BEEF-vdW predicts that ZrMoGe2Sb2 in P4mm has a formation energy of -0.26 eV/atom.
DFT-HSE06 gives KBO$_2$ (potassium metaborate) in I$\bar{4}$2d, no. 122 a calculated smallest direct gap of 8.283 eV.
DFT-r2SCAN predicts that Zr3Pt in Pm-3n (on the lattice of Ti3Pt) has a mean distance to the nearest neighbour of 2.585 Å and a mean distance from the Zr site to its 14 nearest neighbours of 2.918 Å.
DFT-r2SCAN gives ScAl$_3$ (scandium trialuminide) in R$\bar{3}$m, no. 166 a volume of 17.0 Å³/atom.
SevenNet-0 (machine-learned potential) predicts that Cd$_2$Au$_3$Si in R$\bar{3}$m, no. 166 (remark: doubtful: it relaxed to a cell whose proportions differ from the given one's by over 8%) has an elastic constant C11 of 100.3 GPa, an elastic constant C12 of 90.67 GPa, an elastic constant C13 of 89.65 GPa, an elastic constant C33 of 180.8 GPa and an elastic constant C44 of 8.77 GPa.
rMS-RPBEl gives TaAg in P4/mmm, no. 123 a density of states within about 0.2 eV of the Fermi level of 0.862 states/eV per atom and a mean Fermi velocity of 5.672 10⁵ m/s.
r2SCAN+SOC gives TaNb3CN in Imm2 a formation energy of -0.71 eV/atom.
DFT-PBEsol predicts that MgGa2PbN4 in I-42m has a hole mass (harmonic mean over directions) of 0.220 m_e, a shear modulus (Hill average) of 70.36 GPa, a Young's modulus (Hill average) of 181.5 GPa, an elastic constant C11 of 189.7 GPa and an elastic constant C12 of 120.1 GPa.
DFT-PBEsol gives MgCdZn$_2$Te$_4$ in I$\bar{4}$2m, no. 121 a lowest optical phonon at the zone centre (negative if imaginary) of 45.07 cm⁻¹.
DFT-PBEsol gives Ag$_2$ZnSnS$_3$Se in Cm, no. 8 a bulk modulus of 63 GPa.
DFT-PBEsol gives La4Cu3Ge in Pmm2 a longest distance from La to its first shell of neighbours of 3.159 Å.
DFT-r2SCAN predicts that Bi$_3$SbO$_2$Se$_4$ in Cm, no. 8 has a calculated band gap of 1.31 eV.
DFT-PBEsol predicts that Ta2O5 in Pmmn (+2% uniaxial strain along [001]) has a highest zone-centre vibration of the computed cell of 988.4 cm⁻¹, an energy relative to the unstrained cell of 5.163 meV/atom and a uniaxial stress, positive in tension of 5.593 GPa.
optB88-vdW gives Mg2SnPbS2Se2 in Cm (remark: doubtful) an electron effective mass of 0.36 m_e.
r2SCAN+D3(BJ) gives IBr$_3$ in P$\bar{1}$, no. 2 a volume of 35.0 Å³/atom.
HSEsol gives HfTi2WN4 in Pmm2 a calculated band gap of 0.00 eV.
DD-r2SCANH predicts that Fr$_2$S$_3$ in Cmc2$_1$, no. 36 has a calculated band gap of 3.46 eV.
DFT-PBEsol predicts that Ca$_2$PdO$_4$ in Cmmm, no. 65 has an electron effective mass of 1.33 m_e.
DFT-HSE06 gives V$_5$Au in Cmmm, no. 65 a volume of 13.7 Å³/atom.
DFT (LDA) predicts that MnHgCl$_2$ in C2/m, no. 12 ((010) in-plane biaxial strain of +0.8%) has a magnetic moment of 0.00 μB/atom.
DFT-r2SCAN predicts that Na$_2$Bi$_2$O$_2$SSe in P4mm, no. 99 (-0.75% [001] uniaxial strain) has an energy relative to the unstrained cell of 0.256 meV/atom and a uniaxial stress, positive in tension of -0.573 GPa.
mBEEF gives PbSi4C in Imm2 (-2.4% uniaxial strain along [010]) a calculated band gap of 0.00 eV.
DFT (LDA) predicts that NaHgSbS$_4$ in I$\bar{4}$, no. 82 has a calculated smallest direct gap of 1.625 eV.
HISS+SOC predicts that Mg$_2$HfO$_4$ in Imma, no. 74 has a calculated smallest direct gap of 6.867 eV.
SCAN gives MnAl5 in P-62m a formation energy of -0.09 eV/atom.
DFT-PBEsol predicts that MgZn4S4Se in R3m (+1% biaxial strain in the (0001) plane) (remark: without LO-TO splitting) has a highest zone-center phonon of 380 cm-1.
DFT-r2SCAN gives Mg$_2$CuAlSe$_4$ in I$\bar{4}$2m, no. 121 (remark: without LO-TO splitting) a highest zone-center phonon of 349 cm-1.
DFT-PBEsol predicts that Ba$_3$La$_3$YO$_9$ in R3, no. 146 has an electron effective mass of 0.53 m_e.
AM05 predicts that Zr$_4$CN$_3$ in Amm2, no. 38 has a formation energy of -1.31 eV/atom.
DFT-HSE06 predicts that Nb$_2$Tl in I4/mmm, no. 139 has a density of states within about 0.2 eV of the Fermi level of 0.486 states/eV per atom and a mean Fermi velocity of 5.413 10⁵ m/s.
HISS gives Pb$_2$GeSn in R$\bar{3}$m, no. 166 (remark: without LO-TO splitting) a highest zone-center phonon of 248 cm-1.
PET-MAD-S 1.6 (machine-learned potential) predicts that Pb3SiGe4 in Amm2 has a formation energy of 0.25 eV/atom.